Task: estimate the r2SCAN result for La3Co4 [Immm].
Answer: net moment 0.0 μB/atom

Task: estimate the r2SCAN result for HfCr2Al4 [I4/mmm].
Answer: net moment 0.0 μB/atom

Task: estimate the r²SCAN+U+rVV10 result for Cs2SrMnCl6 [Fm-3m].
Answer: net moment 0.0 μB/atom

Task: estimate the r2SCAN result for CeAcPa2O8 [I-4m2].
Answer: net moment 0.1 μB/atom

Q: What does r²SCAN+rVV10 give for MnTe [P21/m]?
A: The net moment is 0.0 μB/atom.

Task: estimate the r2SCAN result for Ba12SrAu6 [Im-3].
Answer: net moment 0.0 μB/atom

Task: estimate the r²SCAN+U+rVV10 result for CoCl3F4 [P-1].
Answer: net moment 0.0 μB/atom

Q: What does r²SCAN+rVV10 give for C14H12MnN2O4S [P-1]?
A: The net moment is 0.0 μB/atom.

Task: estimate the r²SCAN+U result for BaNiCo2F8 [P-1].
Answer: net moment 0.0 μB/atom

Q: What does r2SCAN give for ScZr2Rh2 [Cmcm]?
A: The net moment is 0.1 μB/atom.

Task: estimate the r2SCAN result for Fe5Ni7 [C2/m].
Answer: net moment 1.6 μB/atom

Task: estimate the r²SCAN+rVV10 result for KPdH2Cl8 [P-1].
Answer: net moment 0.1 μB/atom

Q: What does r2SCAN give for Eu(SO4)F [Pnma]?
A: The net moment is 0.9 μB/atom.

Task: estimate the r²SCAN+U+rVV10 result for Cs3VCl7 [P4/mbm].
Answer: net moment 0.1 μB/atom

Task: estimate the r²SCAN+U result for Ca4Zn3FeSi8O24 [P1].
Answer: net moment 0.1 μB/atom

Task: estimate the r2SCAN result for Ce5Mg41 [I4/m].
Answer: net moment 0.1 μB/atom

Task: estimate the r2SCAN result for Sr2PuO4 [Pbam].
Answer: net moment 0.0 μB/atom

Q: What does r²SCAN+U+rVV10 give for NiZrBr6 [P-31m]?
A: The net moment is 0.0 μB/atom.

Q: What does r2SCAN give for Cr2Ni5Ir [Pbam]?
A: The net moment is 0.4 μB/atom.

Task: estimate the r2SCAN result for YCo5Ge3 [Cmcm].
Answer: net moment 0.7 μB/atom

Q: What does r²SCAN+U give for Cs2LiVF6 [C2/m]?
A: The net moment is 0.2 μB/atom.

Task: estimate the r²SCAN+rVV10 result for EuScSb [I4/mmm].
Answer: net moment 2.7 μB/atom

Task: estimate the r2SCAN result for Pd3PtCu [P21/m].
Answer: net moment 0.3 μB/atom

Q: What does r2SCAN give for Ce5AmN6 [C2/m]?
A: The net moment is 0.0 μB/atom.